* MnCr$_3$S$_4$ in No. 10: PBEsol (remark: not the ground state) formation energy -0.53 eV per atom
* GeBi$_2$Te$_4$ in No. 119: PBE formation energy -0.06 eV per atom [observed: GeBi2Te4 (R-3m): formation enthalpy -149.8 kJ/mol (298 K, EMF)]
* Co$_6$VTa in No. 187: MS2 (remark: doubtful: it includes the strain energy of another functional's geometry) formation energy -0.20 eV per atom
* rock-salt SnS in Fm-3m: PET-MAD-S 1.6 (machine-learned potential) formation energy -0.43 eV per atom [observed: SnS (Pnma): formation enthalpy -105 kJ/mol]
* MnGe$_2$ in No. 69: PBEsol (remark: not the ground state) formation energy -0.12 eV per atom
* WCu2Al in Fm-3m: PBE (remark: doubtful) formation energy 0.32 eV per atom
* Sn$_2$CSi$_5$ in No. 6: PET-OMat-S (machine-learned potential) formation energy 0.32 eV per atom
* Pt2GeSi in P21/m: revTPSS (remark: doubtful: it includes the strain energy of another functional's geometry) formation energy -0.60 eV per atom
* V$_2$CO in No. 187: PBE (remark: doubtful) formation energy -1.20 eV per atom
* SnSrO$_3$ in No. 74: vdW-DF-cx (remark: doubtful: it includes the strain energy of another functional's geometry) formation energy -2.40 eV per atom
* GaAgCa$_2$ in No. 38: PET-MAD-S 1.6 (machine-learned potential) formation energy -0.40 eV per atom
* ordered Ta$_{0.25}$Nb$_{0.75}$N in No. 187: PET-OMAD-S (machine-learned potential) formation energy -1.35 eV per atom
* NbTaHfC$_3$ in No. 107: SCAN (remark: doubtful: it includes the strain energy of another functional's geometry) formation energy -0.80 eV per atom
* Hg4SSe3 in Cm: r2SCAN+D3(BJ)-ATM (remark: doubtful: it includes the strain energy of another functional's geometry) formation energy -0.24 eV per atom
* YScGa4N6 in Cm: SevenNet-l3i5 (machine-learned potential) formation energy -0.84 eV per atom
* TiHfMg$_2$O$_6$ in No. 25: MACE-MPA-0 (machine-learned potential) formation energy -2.96 eV per atom